First-principles data

monoclinic Cs2AuCuSe2 [C2/m, monoclinic] | r2SCAN+SOC (remark: doubtful: it includes the strain energy of another functional's geometry) | E_form -0.88 eV per atom
orthorhombic TaNb2HfO8 [Pmmm, orthorhombic] | TPSS (remark: doubtful: it includes the strain energy of another functional's geometry) | E_form -2.77 eV per atom
tetragonal BaPtPdIn2 [P4/nmm, tetragonal] | MS0 (remark: doubtful: it includes the strain energy of another functional's geometry) | E_form -0.70 eV per atom
monoclinic K2PdSSe [Cm, monoclinic] | AM05 (remark: doubtful: it includes the strain energy of another functional's geometry) | E_form -0.86 eV per atom
tetragonal V4Ru3Co [P4/mmm, tetragonal] | GGA-PBEsol | E_form -0.20 eV per atom
rhombohedral Sn2HfSiO6 [R3, rhombohedral], sheet, 1 layer | r2SCAN+rVV10 | E_form -2.45 eV per atom
YAgZrS4 [Imma] | HSE06 | E_form -1.64 eV per atom
hexagonal SrPtZn [P-62m, hexagonal] | LDA (remark: doubtful: it includes the strain energy of another functional's geometry) | E_form -0.60 eV per atom
hexagonal RuSn5Pb3 [P-62m, hexagonal] | GGA-PBEsol | E_form -0.02 eV per atom
orthorhombic Cu2ZnAlGa [Fmm2, orthorhombic] | SevenNet-l3i5 (machine-learned potential) | E_form -0.13 eV per atom
monoclinic Ti3Co3Ni2Al2 [C2/m, monoclinic] | GAM (remark: doubtful: it includes the strain energy of another functional's geometry) | E_form -0.38 eV per atom
tetragonal Ta6Ir5Ru3Al2 [I4mm, tetragonal] | TM | E_form -0.58 eV per atom
V4Mo4Cr [I4/mmm] | GGA-PBEsol | E_form -0.09 eV per atom
Ba5Ag [P4/mmm] | GGA-PBEsol | E_form -0.05 eV per atom
ScPdAuAg [I-4m2] | r2SCAN+D3(BJ) | E_form -0.65 eV per atom
orthorhombic Mg3Sn5O8 [Cmm2, orthorhombic] | LDA (remark: doubtful: it includes the strain energy of another functional's geometry) | E_form -1.88 eV per atom